Calculated properties

## amorphous InGaZnO4 of low density (5.24 g/cm³), mean spectrum of 8 random O atoms, defect-free, quenched sample 3, 1 eV broadening, energy scale calibrated to ZnO's measured peak
LAK with a full core hole on r2SCAN geometries results
remark: not checked against measurements; a learned potential made the glass
peak cross-section of the O K-edge absorption (1st of 2 peaks): 0.88 Mb
peak cross-section of the O K-edge absorption (2nd of 2 peaks): 0.87 Mb

## gas-phase electron-impact dissociative ionization e + GeOBr → GeO⁺ + Br + 2e
B2GP-PLYP-D3(BJ)//ωB97X-D3(BJ) results
remark: not checked against measurements
thermochemical threshold energy at 0 K: 11.64 eV

## H adatom on Si-terminated IrSi(011) (b < a < c setting)
rev-vdW-DF2 results
net Bader charge on the adsorbate: -0.07 e
work function change on adsorption (one adsorbate per 1.57 nm²): -0.05 eV
highest harmonic wavenumber of the adsorbate: 2080 cm-1

## adsorbed ethanol on the bare (100) surface of copper, adsorbed without dissociation, 0.99/nm²
r2SCAN+rVV10 results
deformation energy of the surface: 0.04 eV
deformation energy of the adsorbate: 0.02 eV
interaction energy of the deformed adsorbate and surface: -0.79 eV
nonlocal dispersion term of the adsorption energy: -0.27 eV